r2SCAN+rVV10//rev-vdW-DF2 gives H2* → 2 H* on CH-precovered Ir(111) (7.8 CH/nm²) (in-plane cell area 1.03 nm²) (remark: not checked against measurements) a ΔE_r (each adsorbed species calculated separately) of -0.76 eV.
r2SCAN+rVV10//rev-vdW-DF2 gives COOH* → CO* + OH* on Al-terminated Al3Ta(110) (remark: not checked against measurements) a ΔE_r (each adsorbed species calculated separately) of -0.83 eV.
ωB97M-V//r2SCAN+rVV10 gives the reaction OH* + phenol → OPh* + H2O on non-crystalline Al2O3 with 7.2 surface OH groups per square nanometer (A = 1.11 nm² per cell) (remark: not checked against measurements; one patch of a glass that a learned potential made; the slab has a lower form) a ΔE_rxn (separated reactants → adsorbed products) of -0.81 eV.
rev-vdW-DF2 predicts that the reaction H2* + Cl* → HCl* + H* on Al-terminated θ-CuAl2(001) precovered with 9.6 Cl per nm² (1.46 nm² cell) (remark: not checked against measurements; the surface itself rearranges; an adsorbed state may be short-lived; the layer has a lower arrangement that the search missed; may include a further rebuilding of the surface) has a ΔE_r (each adsorbed species calculated separately) of 0.58 eV.
RPBE//rev-vdW-DF2 predicts that Al–Me-amd bond scission in Al(Me-amd)(CH3)* to Al(CH3)* + Me-amd* on the Al/Rh-terminated RhAl(110) slab (Me-amd: N,N'-dimethylacetamidinate) (remark: this method puts whole depositions too far uphill) has a ΔE_r (each adsorbed species calculated separately) of 0.17 eV.
optB88-vdW//rev-vdW-DF2 gives the reaction CH2CC* + O* → CHCC* + OH* on W(110) (remark: not checked against measurements) a ΔE_r (each adsorbed species calculated separately) of 1.09 eV.
rev-vdW-DF2 predicts that SiN(CH3)2* + H* → HN(CH3)2* + Si* on CoSi (100), mixed Co–Si terminated surface (remark: not checked against measurements) has a ΔE_r (each adsorbed species calculated separately) of -0.33 eV.
r2SCAN+rVV10//rev-vdW-DF2 gives SiH3I* decomposition to SiH3* + I* on the Si termination of C49-TiSi2(021) in the a < c < b cell setting (remark: not checked against measurements) a ΔE_r (each adsorbed species calculated separately) of -1.77 eV.
optB88-vdW//rev-vdW-DF2 predicts that SiBrI3(ads) → SiI3(ads) + Br(ads) on Si-terminated tetragonal MoSi2(112) (remark: not checked against measurements) has a ΔE_r (each adsorbed species calculated separately) of -1.60 eV.
RPBE//r2SCAN+rVV10 gives the reaction Zn (adatom) + Al (top layer) → Zn (top layer) + Al (adatom) (an adatom's exchange into the top layer) on bare AlN(11-20) surface (A = 1.07 nm² per surface cell) (remark: not checked against measurements) a reaction energy (negative = exothermic) of 2.43 eV and an energy of reaction to the product, lowest-energy site found of 1.96 eV.
r2SCAN+rVV10 gives the reaction MoCl5 → MoCl5* (between the inhibitors) at a full inhibitor layer of butanal (bound by butanal → C4H7O* + ½ H2; 5.9 per nm²), less one molecule per cell, on bare Mo(110) (1.54 nm² cell) (remark: not checked against measurements; other bonds change too; the inhibitors move aside, over an unknown barrier) a ΔE_rxn (separated reactants → adsorbed products) of -1.81 eV.
RPBE//rev-vdW-DF2 gives the reaction Rh(hfac)(CO)2* + O* → Rh(CF3C(O)CC(CF3)O)(CO)2* + OH* on Rh(211) (hfac: hexafluoroacetylacetonate) (remark: this method puts whole depositions too far uphill) a ΔE_r (each adsorbed species calculated separately) of -0.43 eV.
r2SCAN+rVV10//rev-vdW-DF2 gives the reaction Ru(C2H5)* + O* → Ru(C2H4)* + OH* on Ru(0001) (remark: this method puts whole depositions too far uphill) a ΔE_r (each adsorbed species calculated separately) of 0.33 eV.
optB88-vdW//rev-vdW-DF2 gives the reaction C2H5* → CH3* + CH2* on Ni-terminated δ-Ni2Si(100) (axes b < a < c) (remark: not checked against measurements) a ΔE_r (each adsorbed species calculated separately) of 0.43 eV.
optB88-vdW//rev-vdW-DF2 gives the reaction Ti(NH)Cl* → TiNCl* + H* on N/Ti-terminated TiN(100) (remark: this method puts whole depositions too far uphill) a ΔE_r (each adsorbed species calculated separately) of 0.90 eV.
rev-vdW-DF2//r2SCAN+rVV10 gives the reaction OH* + toluidine → C7H8N* + H2O (toluidine = p-toluidine) on non-crystalline SiO2 with 4.1 surface OH groups per square nanometer (A = 1.45 nm² per cell) (remark: not checked against measurements; one patch of a glass that a learned potential made; the slab has a lower form) a ΔE_rxn (separated reactants → adsorbed products) of -0.43 eV, a reaction energy between isolated reactants and isolated products of 0.05 eV and a desorption energy of the gaseous by-product of 0.48 eV.
r2SCAN+rVV10//rev-vdW-DF2 predicts that the reaction Al(EtCp)Cl2* → Al(EtCp)Cl* + Cl* on Al/Co-terminated CoAl(110) (remark: this method puts whole depositions too far uphill; the slab's lower magnetic state isn't used) has a ΔE_r (each adsorbed species calculated separately) of -0.18 eV.
optB88-vdW//r2SCAN+rVV10 predicts that the reaction MoO2Cl2 → MoO2Cl* + Cl* at a full inhibitor layer of ethanol (bound by EtOH → C2H5O* + ½ H2; 4.2 per nm²), less one molecule per cell, on Pt(111) (clean surface) (A = 1.67 nm² per cell) (remark: not checked against measurements) has a ΔE_rxn (separated reactants → adsorbed products) of -0.94 eV.
r2SCAN+rVV10//rev-vdW-DF2 gives the reaction CH2CHC* → CHCHC* + H* on Co(0001) (remark: not checked against measurements) a ΔE_r (each adsorbed species calculated separately) of 0.10 eV.
optB88-vdW//rev-vdW-DF2 gives CH3CH2CH2CH(ads) → CH3CH2CH2C(ads) + H(ads) on Si-terminated tetragonal WSi2(112) (remark: not checked against measurements) a ΔE_r (each adsorbed species calculated separately) of -0.40 eV.
r2SCAN+rVV10//rev-vdW-DF2 gives the reaction CH2N* → CH2* + N* on Mo/N-terminated β-Mo2N(001) (remark: not checked against measurements) a ΔE_r (each adsorbed species calculated separately) of -0.34 eV.
rev-vdW-DF2 on r2SCAN+rVV10 geometries predicts that the reaction Si-N + H2 → Si-H + H-N of one molecule with one Si-N bond in Si3N4 (amorphous) (representative scissile bond of 1.75 Å, attacked Si center 4-fold coordinated by N, departing N 3-fold by Si, angled 113° and 123° from that bond) (remark: the same calculation in r2SCAN+rVV10 missed its lab check on reaction energies; a learned potential made the glass; the attacked bond doesn't fully break) has a Δ_rE relative to the infinitely separated molecule and glass, negative if exoergic of 1.12 eV.
RPBE//rev-vdW-DF2 gives the reaction CNH* → CN* + H* on N-terminated ε-TaN(10-11) (remark: not checked against measurements) a ΔE_r (each adsorbed species calculated separately) of -0.73 eV.
RPBE//rev-vdW-DF2 gives CH3CH2CH3(ads) → CH3CH2CH2(ads) + H(ads) on Si-terminated NbSi2(10-12) (remark: not checked against measurements) a ΔE_r (each adsorbed species calculated separately) of -0.06 eV.